Computed values

Within PBEsol, cubic Laves phase Al2La (Fd-3m) is found to have a V/N of 22 Å^3/atom.
Within HSE06, CdP2O6 (P-31m) (on the lattice of CdAs2O6) is found to have a calculated band gap of 4.2 eV.
Rb (Im-3m) was studied in PBEsol, where its electronic density of states near the Fermi level (within about 0.2 eV) equals 0.892 states/eV per atom, its average band velocity magnitude at EF equals 7.289 10⁵ m/s, its C11 equals 3.19 GPa, its C12 equals 2.87 GPa, its C44 equals 2.24 GPa and its unscreened plasma energy averaged over polarisation directions equals 3.814 eV. Experimentally, it has a C11 of 2.96 GPa (bcc), a C12 of 2.5 GPa (bcc, 298 K), a C44 of 1.7 GPa (bcc, 298 K) and a plasma energy of 3.65 eV (from optical plasma edge, core polarisation neglected).
rock-salt CaS (Fm-3m) (+1.6% biaxial strain in the (111) plane, other dimensions held) was studied in PBEsol, where its ⟨dNN⟩ equals 2.851 angstrom, its minimum first-shell coordination distance d_min of Ca equals 2.851 angstrom and its maximum distance from Ca to its first-shell neighbors equals 2.851 angstrom.